formula	space group	case	method	remark	result
edgarbaileyite (Hg6O7Si2)	-	uniaxial [100] strain of +1.6%, laterally clamped	PBE+D3(BJ)	doubtful	ΔE vs. the undeformed cell 3.603 meV/atom
Hf2N	P42/mnm	-1.2% biaxial strain in the (110) plane	PET-OMat-S (machine-learned potential)	-	ΔE vs. the undeformed cell 5.475 meV/atom; mean in-plane stress σ_∥ (positive = tensile) -4.727 GPa
Co-Ni compound Co7Ni	Pmm2, No. 25	+1.5% (001) biaxial strain	MEAM (force field)	-	ΔE vs. the undeformed cell 5.220 meV/atom; mean in-plane stress σ_∥ (positive = tensile) 4.945 GPa
AlZr2NbO8 (aluminum zirconium niobium oxide)	I-4, No. 82	-1% [001] uniaxial strain	PBEsol	-	ΔE vs. the undeformed cell 1.095 meV/atom; uniaxial stress (+ tensile, − compressive) -3.017 GPa
rock-salt INa	-	+0.8% (110) biaxial strain	PW91	-	ΔE vs. the undeformed cell 0.368 meV/atom; mean in-plane stress σ_∥ (positive = tensile) 0.217 GPa
LaAlO3 (lanthanum aluminum oxide)	I4/mcm, No. 140	-1% [001] uniaxial strain	PET-MAD-S 1.6 (machine-learned potential)	-	ΔE vs. the undeformed cell 0.860 meV/atom; uniaxial stress (+ tensile, − compressive) -2.634 GPa
MgCd2PAs	P3m1	+3.6% uniaxial strain along [11-20]	SCAN	-	ΔE vs. the undeformed cell 4.113 meV/atom; uniaxial stress (+ tensile, − compressive) 1.823 GPa
CuAlTi2O6 (copper aluminum titanium oxide)	R3, No. 146	-3% [1-100] uniaxial strain	MACE-MPA-0+D3(BJ) (machine-learned potential)	-	ΔE vs. the undeformed cell 6.557 meV/atom; uniaxial stress (+ tensile, − compressive) -6.973 GPa
Al4AsGa4N7	Pm, No. 6	-0.8% [100] uniaxial strain	PET-OMat-S (machine-learned potential)	-	ΔE vs. the undeformed cell 0.605 meV/atom; uniaxial stress (+ tensile, − compressive) -1.945 GPa
Cd4SSeTe2	Pm, No. 6	-3% (001) biaxial strain	PET-OMat-S (machine-learned potential)	-	ΔE vs. the undeformed cell 11.03 meV/atom; mean in-plane stress σ_∥ (positive = tensile) -1.845 GPa
Pb2TiSnO6	Pmm2	-0.5% uniaxial strain along [100]	r2SCAN	-	ΔE vs. the undeformed cell 0.199 meV/atom; uniaxial stress (+ tensile, − compressive) -0.973 GPa
InSnO3Br	Pmmm	+2.4% biaxial strain in the (001) plane, other dimensions held	MACE-MPA-0 (machine-learned potential)	-	ΔE vs. the undeformed cell 13.59 meV/atom; mean in-plane stress σ_∥ (positive = tensile) 5.096 GPa
Ca2O8P2Sr	R-3m, No. 166	uniaxial [0001] strain of +3.6%, laterally clamped	PBEsol+D3(BJ)	-	ΔE vs. the undeformed cell 10.53 meV/atom; uniaxial stress (+ tensile, − compressive) 7.692 GPa
W3MoO12	Amm2	+1.2% uniaxial strain along [010]	PET-MAD-S 1.6 (machine-learned potential)	-	ΔE vs. the undeformed cell 1.282 meV/atom; uniaxial stress (+ tensile, − compressive) 2.452 GPa
ordered Cd0.8Hg0.2Se	P3m1, No. 156	+2.4% (0001) biaxial strain	PBEsol	-	ΔE vs. the undeformed cell 7.786 meV/atom; mean in-plane stress σ_∥ (positive = tensile) 1.906 GPa
ordered Hf0.5Ti0.5O2	P21, No. 4	+1% [001] uniaxial strain	r2SCAN	-	ΔE vs. the undeformed cell 0.639 meV/atom; uniaxial stress (+ tensile, − compressive) 2.362 GPa